- gaseous Ir(C5Me5)(CO)⁺, doublet, cation of: carbonyl(pentamethylcyclopentadienyl)iridium: ωB97X-D3(BJ) length of the shortest bond between central Ir and ligand C 1.915 angstrom, longest Ir–C distance from the central atom to a ligand 2.242 angstrom, C-Ir-C5Me5 angle 135 degrees
- gaseous Ir(C5Me5)(C2H4)⁻, doublet, anion of: (ethylene)(pentamethylcyclopentadienyl)iridium: ωB97X-D3(BJ) length of the shortest bond between central Ir and ligand C 2.074 angstrom, longest Ir–C distance from the central atom to a ligand 2.252 angstrom, C2H4-Ir-C5Me5 angle 169 degrees
- gaseous IrCp(PF3), name: (cyclopentadienyl)(trifluorophosphine)iridium: ωB97X-D3(BJ) (remark: a ground state's spin is unsure) length of the shortest bond between central Ir and ligand C 2.238 angstrom, longest Ir–C distance from the central atom to a ligand 2.281 angstrom, Ir–P separation 2.139 angstrom, angle between the Ir–Cp centroid vector and the Ir–P bond 137 deg
- gaseous Ir(CO)3, name: tricarbonyliridium: ωB97X-D3(BJ) length of the shortest bond between central Ir and ligand C 1.863 angstrom, longest Ir–C distance from the central atom to a ligand 1.936 angstrom, min ∠C-Ir-C 98 deg, maximum bond angle θ(C-Ir-C) 164 deg
- gaseous IrMe(CO)3, name: tricarbonyl(methyl)iridium: ωB97X-D3(BJ) length of the shortest bond between central Ir and ligand C 1.911 angstrom, longest Ir–C distance from the central atom to a ligand 2.135 angstrom, min ∠C-Ir-C 85 deg, maximum bond angle θ(C-Ir-C) 179 deg
- gaseous Ir(C5Me5)(CO)2: PBE0-D3(BJ) minimum Ir-C distance from the central atom to a ligand 1.843 angstrom, longest Ir–C distance from central atom to ligand 2.278 angstrom, q_IAO of the central Ir 0.62 e, atoms-in-molecules (AIM) charge of the central Ir atom 0.53 e
- gaseous IrCp(CO)(py), name: carbonyl(cyclopentadienyl)(pyridine)iridium: ωB97X-D3(BJ) length of the shortest bond between central Ir and ligand C 1.824 angstrom, longest Ir–C distance from the central atom to a ligand 2.314 angstrom, Ir–N separation 2.080 angstrom, carbon–iridium–cyclopentadienyl angle 139 deg, angle subtended at Ir by C and N 90 deg, angle between the Ir–Cp centroid vector and the Ir–N bond 131 deg
- gaseous Ir(C5Me5)(C2H4)⁺, doublet, cation of: (ethylene)(pentamethylcyclopentadienyl)iridium: ωB97X-D3(BJ) length of the shortest bond between central Ir and ligand C 2.100 angstrom, longest Ir–C distance from the central atom to a ligand 2.219 angstrom, C2H4-Ir-C5Me5 angle 148 degrees
- gaseous Ir(MeCp)(C2H4)⁺, doublet, cation of: (ethylene)(methylcyclopentadienyl)iridium: ωB97X-D3(BJ) length of the shortest bond between central Ir and ligand C 2.094 angstrom, longest Ir–C distance from the central atom to a ligand 2.262 angstrom, C2H4-Ir-MeCp angle 140 degrees
- gaseous IrCp(C2H4)(CO): PBE0-D3(BJ) minimum Ir-C distance from the central atom to a ligand 1.817 angstrom, longest Ir–C distance from central atom to ligand 2.279 angstrom, q_IAO of the central Ir 0.76 e, atoms-in-molecules (AIM) charge of the central Ir atom 0.57 e
- gaseous Ir(allyl)(CO)⁺, doublet, cation of: (allyl)(carbonyl)iridium: ωB97X-D3(BJ) length of the shortest bond between central Ir and ligand C 1.951 angstrom, longest Ir–C distance from the central atom to a ligand 2.236 angstrom, C-Ir-allyl angle 140 degrees
- gaseous Ir(EtCp), name: (ethylcyclopentadienyl)iridium: ωB97X-D3(BJ) length of the shortest bond between central Ir and ligand C 2.091 angstrom, longest Ir–C distance from the central atom to a ligand 2.316 angstrom
- gaseous Ir(allyl)(CO)3, name: (allyl)tricarbonyliridium: ωB97X-D3(BJ) length of the shortest bond between central Ir and ligand C 1.924 angstrom, longest Ir–C distance from the central atom to a ligand 2.187 angstrom, min ∠C-Ir-C 95 deg, maximum bond angle θ(C-Ir-C) 107 deg, smallest C-Ir-allyl angle 107 degrees, largest C-Ir-allyl angle 120 degrees
- gaseous Ir(MeCp)(CO), name: carbonyl(methylcyclopentadienyl)iridium: ωB97X-D3(BJ) (remark: a ground state's spin is unsure) length of the shortest bond between central Ir and ligand C 1.864 angstrom, longest Ir–C distance from the central atom to a ligand 2.267 angstrom, C-Ir-MeCp angle 140 degrees
- Ir(111) under a methylated silica monolayer that faces it with 4 methyl groups per Si8O12 cell, a model of a low-k dielectric: r2SCAN+rVV10 (remark: an idealized interface) closest Ir-C distance 3.42 angstrom, closest Ir-H distance 2.69 angstrom, closest Ir-O distance 5.14 angstrom, closest Ir-Si distance 5.10 angstrom, work function including the monolayer's own dipole 4.98 eV, Bader charge of the monolayer per cell -0.02 e
- gaseous Ir(EtCp)⁻, quartet, anion of: (ethylcyclopentadienyl)iridium: ωB97X-D3(BJ) length of the shortest bond between central Ir and ligand C 2.245 angstrom, longest Ir–C distance from the central atom to a ligand 2.266 angstrom